Within r²SCAN, an O vacancy near the interface of amorphous HfO2 on amorphous InGaZn4O7 (0.6 Å into the amorphous InGaZn4O7 from interface 1, at a site bonded to 1 Ga + 1 Hf + 1 Zn) (remark: one site in one model; one charge is only metastable; a nearby site is lower; a lower state of another sort isn't counted; includes a wider rearrangement of the stack; not converged with the cell's size; a lower structure may be missing; the same calculation in HSE06 missed its lab check) is found to have a transition level above valence band of amorphous InGaZn4O7 (+2/+1) of 2.33 eV.

Within TASK, O vacancy with 2 added H atoms near the amorphous Al₂O₃/amorphous InGaZn₄O₇ interface (6.4 Å into the amorphous InGaZn4O7 from interface 1) (remark: one site in one model; a metastable level in HSE06; the glass itself may hold the carrier; the passivant doesn't stay bonded at the defect; includes a wider rearrangement of the stack; the same calculation in HSE06 missed its lab check) is found to have a transition level above valence band of amorphous InGaZn4O7 (+4/+3) of 2.02 eV.